Computed values

pristine (0001) facet of Ru, ordered monolayer of the phosphonic acid C4H11O3P (R-PO(OH)2 → RPO3* + H2, R = butyl), 1-molecule cell, 3.17 molecules/nm²
functional: rev-vdW-DF2
remark: this kind of calculation missed its lab check
monolayer thickness (top atom of the uncoated surface to top atom of the molecules, excluding H): 5.3 Å

the aqueous cleavage of the P-O bond of [P(O)(OH)2-OP(O)2(OH)]⁻ by water, 3 further explicit waters, in pure water, direct path with no adduct
functional: LC-ωPBE-D3(BJ)/SMD//B3LYP-D4
remark: this method missed its lab check
reactant-complex free energy at 25 °C, referenced to the free reactants: -18.9 kJ/mol
Gibbs energy of the transition state relative to the separated reactants (P-O forms and P-O breaks, 25 °C): 109.5 kJ/mol
relative Gibbs energy of the post-reaction complex (25 °C, separated reactants as zero): -42.9 kJ/mol

OH⁻-mediated Si–N bond breaking in the Si(NH2)2F-NH2 cluster model of silicon nitride in water, 3 added explicit waters, c(etchant) = 1 mol/L, along the associative path
functional: r²SCAN-D4/SMD//B3LYP-D4
remark: this method missed its lab check
Gibbs free energy change from the separated reactants to the fourth intermediate (an adduct) at 25 °C: -12.6 kJ/mol
relative Gibbs energy of the post-reaction complex (25 °C, separated reactants as zero): -47.1 kJ/mol

fcc Ir in Fm-3m, F migration by the interstitial mechanism, path: the lowest for long-range travel
functional: RPBE
remark: the same calculation in PBEsol missed its lab check
minimum eigenvalue of ΔPij = Pij(saddle) − ⟨Pij(ground state)⟩, averaged over orientations, P being the elastic dipole tensor (positive for expansion): -2.2 eV
middle eigenvalue of ΔP = P_saddle − ⟨P_ground state⟩, with ⟨ ⟩ the average over orientations (positive for lattice expansion): 0.2 eV
largest principal value of the saddle-point elastic dipole tensor relative to the orientationally averaged ground-state dipole tensor (positive for lattice expansion): 3.0 eV

a-SiO2 (4.1 OH/nm²), band of the O-H stretch of weakly hydrogen-bonded OH bonded to Si (one mode per cell) at the reacting site after the step O-H* + SiMe3Cl → O-SiMe2Cl* + CH4, supercell cross-section 1.5 nm²
functional: rev-vdW-DF2
remark: not checked against measurements; one small patch, and a learned potential made the glass; the product may have lower forms
IR intensity per cell from the dynamic dipole normal to the surface: 14 km/mol

baddeleyite-type HfO2, Pd-on-Hf substitution, spin magnetic moments of 1 and 0 μB in charge states -1 and -2, respectively, metastable in charge state -1
functional: r²SCAN
remark: a lower electronic state was found; the carrier changes its orbital on the way; the host also self-traps holes; from an extrapolated curve; such barriers missed their lab check, and real ones can be far lower
classical activation energy for hole capture at charge -2, from the CC diagram: 0.07 eV

O adatoms on the Al-terminated (110) surface of γ-TiAl, cell cross-section 1.37 nm^2
functional: RPBE//rev-vdW-DF2
remark: not checked against measurements; lies above a mixture of thinner and denser layers in rev-vdW-DF2
adlayer formation energy per adsorbate at 2.2/nm², with gas-phase O2 as the reference state: -3.93 eV
adlayer formation energy per adsorbate at 4.4/nm², with gas-phase O2 as the reference state: -3.90 eV

bare TiN(100), bis(ethylcyclopentadienyl)ruthenium adsorbed on a full inhibitor layer of pyrrole (bound by pyrrole → C4H4N* + ½ H2; 3.9 per nm²), less one molecule per cell,, 1.78 nm² cell
functional: r²SCAN+rVV10
remark: the adsorbed precursor has a lower state, perhaps behind a barrier; the inhibitors move aside, over an unknown barrier
closest H···Ti contact, H of the molecule to Ti of the surface: 2.58 Å
Δz of the precursor's Ru from the undisturbed layer's top heavy atom, positive above it: 0.7 Å
Bader net charge of the adsorbate: 0.00 e